SCAN+rVV10 predicts that MgCdZnHgS4 (space group Pmm2) has a computed direct band gap of 1.417 eV.